| crystal | space group | system | functional | remark | highest phonon wavenumber at q = 0 (without LO–TO splitting) [cm⁻¹] |
|---|---|---|---|---|---|
| Y2TaNbO8 | No. 5 | -1.5% strain applied along the [001] axis | MACE-MPA-0 (machine-learned potential) | without LO-TO splitting | 780 |